First-principles data

- RbK₂CdF₅ (Immm): HSE06 calculated bandgap energy 6.22 eV
- Ti₃S₄ (C2/m): HSE06 calculated bandgap energy 0.00 eV